First-principles data

formula	system	method	remark	result
O₂ interstitial in amorphous InGaZnO₄ with a low mass density of 5.24 g cm⁻³	charge -2, as a peroxide ion, with O bonded to Zn at 2.03 Å, Zn at 2.05 Å, and O bonded to Zn at 1.95 Å, In at 2.27 Å, Zn at 2.42 Å	r²SCAN	a learned potential made the glass	O-O bond length 1.513 Å; highest harmonic wavenumber of the defect's atoms, with the host held 821 cm-1; mean Bader charge of that O -0.71 e
SiO₂ (amorphous, dried, strained and exposed Si, free OH: 1.4/nm²)	W atom (in F5W; bonded to 5 F, and to O of the surface) of reacted WF6 (split into F5W (on O) and F (on Si)), coverage 0.69 per nm²	PBEsol ΔSCF on r2SCAN+rVV10 geometries	its lab check passed, but had no case like this; one small patch, and a learned potential made the glass; the surface is metastable, as it has a lower form; its calibration, in a metal, may not carry over; other products may be lower; less sure, as electrons probably drifted into a level that the hole pulls down; functionals disagree widely; less sure for a transition metal in a compound	core-level W 4f7/2 binding energy (from the vacuum level of the adsorbate-free surface, calibrated to one measured line) 43.26 eV